Simulation summary

Within r²SCAN, a neutral missing Al atom (7-fold site) in intermetallic CaFe2Al3 [Cmcm] (24 atoms per supercell, pure elements as reference) is found to have a defect formation energy of 2.38 eV. Within r²SCAN, the (11-20) surface of Lu2O2Se [P63/mmc] (slab thickness = 7.4 Å) is found to have a CBM depth below vacuum of 2.59 eV.